According to r2SCAN, Cu3Si5P8 (C2, No. 5) has a cell volume per atom of 17.8 Å3/atom.